crystal	space group	method	result	measured
Ni2AuIn2	P3m1	r²SCAN	unit-cell edge length a 4.310 Å; lattice parameter c 10.53 Å	-
manganese aluminum (MnAl)	No. 221	r²SCAN	unit-cell edge length a 3.026 Å	a = 2.98 Å (CsCl type)